compound	space group	case	functional	remark	result	expt.
Hg$_4$S$_2$SeTe	Pmm2, orthorhombic	As$_{\mathrm{Se}}$ defect, 1/4 substitution	vdW-DF-cx	doubtful: it includes the strain energy of another functional's geometry	substitution energy 1.02 eV	-
Ag7Al3	P-1	(100) surface, 7.8 Å film	DFT-PBEsol	-	mean distance to the nearest neighbour 2.646 Å; distance between the film's outermost nuclei 6.668 Å; shortest distance between two atoms 2.611 Å	-
AuCuAg$_2$	P4/mmm, tetragonal	-	DFT-r2SCAN	-	theoretical band gap 0.00 eV	-
Ta$_5$Ti$_3$Si$_8$	Cm, monoclinic	-	DFT-PBEsol	-	density of states within about 0.4 eV of the Fermi level 0.518 states/eV per atom; energy of mixing from TiSi and TaSi in the Pnma structure -20.04 meV/atom	-
PdNb$_2$S$_4$Se$_2$	C2/m, monoclinic	Al$_{\mathrm{Pd}}$ defect, 1/5 substitution	TM	-	density of states within about 0.4 eV of the Fermi level 0.166 states/eV per atom	-
hexagonal perovskite Ba$_5$Nb$_4$O$_{15}$	-	Re$_{\mathrm{Nb}}$ defect (6-fold site), 1/4 substitution	DFT-HSE06	-	theoretical widest gap near the Fermi level 1.721 eV; theoretical gap between filled and empty levels 0.000 eV; net spin moment of the cell 2 μB; largest spin moment on one atom 1.591 μB	undoped Ba5Nb4O15 (layered perovskite, P-3m1): band gap = 3.85 eV
La$_3$Rh$_9$B$_2$Sb	P$\bar{3}$m1, trigonal	F$_{\mathrm{B}}$ defect, 1/4 substitution	DFT-PBEsol	-	substitution energy 0.77 eV	-
PbZrF$_6$	-	(110)-oriented slab, thickness ≈ 9 Å	DFT-r2SCAN	-	electron affinity 2.99 eV	-
Sr2PdGa3	P-6m2	neutral Pd interstitial, 24-atom cell	DFT-PBEsol	-	density of states within about 0.4 eV of the Fermi level 0.550 states/eV per atom	-
Sc$_5$PSe$_4$(100) slab	I4/m, tetragonal	film 17.0 angstroms in thickness	DFT-PBEsol	-	density of states within about 0.2 eV of the Fermi level 0.583 states/eV per atom	-
MgPt$_6$Pd	Fm$\bar{3}$m, cubic	-	r2SCAN+SOC	-	density of states within about 0.4 eV of the Fermi level 0.939 states/eV per atom	-
Cu$_2$ZnGeTe$_4$	I$\bar{4}$, tetragonal	Co$_{\mathrm{Zn}}$ defect, 1/4 substitution	DFT (LDA)	doubtful: the moment doesn't fit the electron count, so bands are partly filled on this k-mesh	net spin moment of the cell 2.731 μB; largest spin moment on one atom 1.951 μB	-
La$_2$RhSi$_3$	P6/mmm, hexagonal	neutral Si$_{\mathrm{Rh}}$ defect, 24-atom supercell	DFT-r2SCAN	-	density of states within about 0.4 eV of the Fermi level 0.415 states/eV per atom	-
Zn$_3$Cd$_5$SeTe$_7$	Pmm2, orthorhombic	-	DFT-r2SCAN	doubtful	extinction coefficient at 589 nm 0.256; refractive index at 193 nm 1.804; extinction coefficient at 193 nm 2.228	-
Pd$_{13}$Sn$_2$	P$\bar{1}$, triclinic	neutral Pd$_{\mathrm{Sn}}$ defect, 30-atom supercell	DFT-r2SCAN	-	density of states within about 0.4 eV of the Fermi level 1.177 states/eV per atom	-
BaCaAu$_2$(110) slab	Fm$\bar{3}$m, cubic	film 8.0 angstroms in thickness	DFT (LDA)	doubtful	density of states within about 0.2 eV of the Fermi level 0.691 states/eV per atom	-
GaAl$_5$As$_3$Sb$_3$	Cm, monoclinic	neutral v$_{\mathrm{Sb}}$ defect (site 3 of 3), 24-atom cell, μ$_i$ = μ$_i$(pure element)	PBEsol+D3(BJ)	doubtful: it includes the strain energy of another functional's geometry	formation energy 3.42 eV	-
In$_2$Ga$_2$TeS$_5$	Cm, monoclinic	-	r2SCAN+D3(BJ)	-	electron effective mass 0.23 electron masses	-
Zr$_3$GeN	Cmcm, orthorhombic	C$_{\mathrm{N}}$ defect, 1/6 substitution	DFT-r2SCAN	-	substitution energy 1.83 eV	-
LaAuZn$_2$	Cmcm, orthorhombic	-	MACE-MPA-0 (machine-learned potential)	-	bulk modulus 65 GPa	-
FeCo$_2$Pt$_5$Ni$_2$	P4/mmm, tetragonal	-	DFT-r2SCAN	-	density of states within about 0.2 eV of the Fermi level 0.833 states/eV per atom; spin polarisation near the Fermi level -61.94 %; shear modulus (Hill average) 101.0 GPa; Young's modulus (Hill average) 264.4 GPa; elastic constant C11 414.4 GPa; elastic constant C12 118.0 GPa	-
Al4NPAs2	Pmm2	-	HSE12	-	density of states within about 0.4 eV of the Fermi level 0.005 states/eV per atom	-
Pd$_3$Cu$_7$	P$\bar{1}$, triclinic	Ni$_{\mathrm{Pd}}$ defect (next to 12 Cu), 1/9 substitution	DFT-r2SCAN	-	density of states within about 0.4 eV of the Fermi level 0.387 states/eV per atom	-
FeNb$_2$O$_6$(001) slab	C2/m, monoclinic	film 6.0 angstroms in thickness	DFT-r2SCAN	-	ionization energy 3.59 eV	-